{"formula": "ReNi3Li3O8", "sg": "R-3m", "xc": "r2SCAN+U", "cell volume per atom [Å³/atom]": 9.9}